Simulation summary

formula; theory; remark; G_f at 200 °C (harmonic phonon calculation) [eV per atom]; G_f at 300 °C (harmonic phonon calculation) [eV per atom]; G_f at 400 °C (harmonic phonon calculation) [eV per atom]
D023 HfAl3; r2SCAN+rVV10//rev-vdW-DF2; not checked against measurements; -0.414; -0.408; -0.403